{"compound": "trigonal Y3IrRhPtZn3", "space_group": "P3", "method": "r²SCAN+SOC", "D(E) averaged from about 0.4 eV below to about 0.4 eV above EF [states/eV per atom]": 0.530}
{"compound": "monoclinic scandium oxyiodide (ScOI)", "space_group": "C2/m", "system": "isolated sheet, 1 layer", "method": "HSE06+D3", "mean nearest-neighbour (NN) spacing [Å]": 2.406, "out-of-plane distance between the outermost atoms [Å]": 6.449, "unit-cell parameter a [Å]": 3.855, "length of lattice vector b [Å]": 7.195}
{"compound": "cubic Mg2GeSe4", "space_group": "Fd-3m", "method": "PET-MAD-S 1.6 (machine-learned potential)", "Poisson's ratio (Voigt–Reuss–Hill average)": 0.281, "polycrystalline longitudinal sound velocity [km/s]": 4.728, "transverse wave speed cT in a polycrystalline solid [km/s]": 2.610, "Debye temperature from elastic constants [K]": 304.4}
{"compound": "monoclinic SrAgO2", "space_group": "C2/m", "system": "Pt substitutional on Ag (10-fold site), 1 in 6", "method": "DFT (r2SCAN)", "unit-cell parameter a [Å]": 7.249, "length of lattice vector b [Å]": 9.506, "unit-cell edge length c [Å]": 3.592, "⟨dNN⟩ (dopant site, 2-fold coordination) [Å]": 1.964, "lattice volume change on a per-atom basis [%]": 0.406}
{"compound": "PtNi3Al6", "space_group": "P3m1", "method": "hybrid DFT (HSE06)", "D(E) averaged from about 0.2 eV below to about 0.2 eV above EF [states/eV per atom]": 0.186}
{"compound": "tetragonal La2Pd3AuSb4", "space_group": "P-4m2", "system": "neutral Sb monovacancy (site 1 of 3), 30-atom cell", "method": "hybrid DFT (HSE06)", "D(E) averaged from about 0.4 eV below to about 0.4 eV above EF [states/eV per atom]": 0.308}
{"compound": "monoclinic Hf3Cu2Al7", "space_group": "C2/m", "method": "DFT (r2SCAN)", "unit-cell parameter a [Å]": 9.082, "length of lattice vector b [Å]": 5.244, "unit-cell edge length c [Å]": 8.636}
{"compound": "monoclinic Y4Al4O11", "space_group": "Pm", "system": "La substitutional on Y (site 1 of 4), 1 in 8", "method": "hybrid DFT (HSE06)", "calculated largest Eg near the Fermi energy [eV]": 2.908, "calculated HOMO-LUMO gap [eV]": 2.733}
{"compound": "Ag2CuIn4", "space_group": "C2/m", "system": "(110) surface, 8.1 Å film", "method": "HSE12s", "D(E) averaged from about 0.2 eV below to about 0.2 eV above EF [states/eV per atom]": 0.422}
{"compound": "TaNb2ReS8", "space_group": "Imm2", "system": "neutral S vacancy (site 2 of 4), 24-atom cell", "method": "BEEF-vdW", "D(E) averaged from about 0.4 eV below to about 0.4 eV above EF [states/eV per atom]": 0.269}
{"compound": "trigonal Au3CuIn2Sn6", "space_group": "P-3m1", "method": "PET-MAD-S 1.6 (machine-learned potential)", "bulk modulus K [GPa]": 61}
{"compound": "RuPtO4", "space_group": "P21/c", "method": "TM", "remark": "doubtful: it includes the strain energy of another functional's geometry", "formation enthalpy [eV atom⁻¹]": -0.80}
{"compound": "Ba8Pd3Cu", "space_group": "R-3m", "system": "Li substituting for Pd, 1 in 6", "method": "hybrid DFT (HSE06)", "energy of substitution [eV]": 2.18}
{"compound": "cubic Mo3Rh", "space_group": "Pm-3n", "method": "DFT-PBEsol", "D(E) averaged from about 0.4 eV below to about 0.4 eV above EF [states/eV per atom]": 1.159}
{"compound": "α-CuP2O4H4", "method": "PBEsol+DMFT", "long-time d-shell moment in the paramagnet (maximum over sites) [μB]": 0.928, "max. instantaneous d moment [μB]": 0.970}
{"compound": "Ta2TiSi3C6", "space_group": "P3m1", "system": "neutral Si-on-Ta antisite (site 2 of 2), 36-atom cell, from the pure elements", "method": "r²SCAN+D3(BJ)", "defect formation energy [eV]": -0.32}
{"compound": "(110) chalcopyrite copper gallium selenide surface", "system": "4.0 Å film", "method": "LDA+U", "ionization energy [eV]": 6.11}
{"compound": "(100) tetragonal NaLiTe surface", "space_group": "P4/nmm", "system": "13.4 Å film", "method": "sX-LDA", "ionization energy [eV]": 5.04}
{"compound": "thortveitite-type scandium pyrogermanate", "system": "Li substitutional on Ge, 25% Li", "method": "SCAN", "calculated largest Eg near the Fermi energy [eV]": 3.344, "calculated HOMO-LUMO gap [eV]": 0.839}
{"compound": "HfMoSi4", "space_group": "P4/mmm", "method": "TM", "D(E) averaged from about 0.2 eV below to about 0.2 eV above EF [states/eV per atom]": 0.264}
{"compound": "W2MoS4Te2", "space_group": "Cm", "method": "rev-vdW-DF2", "formation enthalpy [eV atom⁻¹]": -0.67}
{"compound": "monoclinic FePt2Ni", "space_group": "C2/m", "method": "PBEsol+DMFT", "calculated bandgap energy [eV]": 0.00}
{"compound": "ZnPbF6", "space_group": "R-3", "method": "DFT (LDA)", "remark": "doubtful: it includes the strain energy of another functional's geometry", "formation enthalpy [eV atom⁻¹]": -2.20}
{"compound": "tetragonal Sc4CS3", "space_group": "I4/mmm", "system": "Cl substitutional on S (site 2 of 2), 1 in 12", "method": "HSE12", "D(E) averaged from about 0.4 eV below to about 0.4 eV above EF [states/eV per atom]": 0.272}
{"compound": "GaAl2B2P4N", "space_group": "Imm2", "method": "DFT-PBEsol", "formation enthalpy [eV atom⁻¹]": -0.33}
{"compound": "hexagonal tungsten disilicide", "space_group": "P6222", "system": "Sr substitutional on W, 1 in 9", "method": "AM05", "remark": "doubtful: it includes the strain energy of another functional's geometry", "energy of substitution [eV]": 4.81}
{"compound": "orthorhombic YTeBr", "space_group": "Pmmn", "method": "MACE-MPA-0+D3(BJ) (machine-learned potential)", "V/N [A^3/atom]": 34.5}
{"compound": "(100) tetragonal ScPtAg surface", "space_group": "P4/nmm", "system": "8.7 Å film", "method": "DFT (LDA)", "remark": "doubtful", "D(E) averaged from about 0.2 eV below to about 0.2 eV above EF [states/eV per atom]": 0.535}
{"compound": "CSi7", "space_group": "C2/m", "method": "DFT (r2SCAN)", "min. internuclear distance [Å]": 1.835}
{"compound": "(110) tetragonal LaRhP surface", "space_group": "I41md", "system": "4.3 Å film", "method": "HSEsol+SOC", "E_vac − EF [eV]": 2.96}
{"compound": "MgSc2Zn", "space_group": "P4mm", "method": "DFT (r2SCAN)", "formation enthalpy [eV atom⁻¹]": -0.15}
{"compound": "TaW4N5", "space_group": "P-6m2", "system": "O substituting for N (site 1 of 3), 1 in 20", "method": "DFT (r2SCAN)", "remark": "doubtful: the cells may differ in a second way, such as a distortion that only some of them made, so their differences needn't come from the stated change", "D(E) averaged from about 0.4 eV below to about 0.4 eV above EF [states/eV per atom]": 0.388}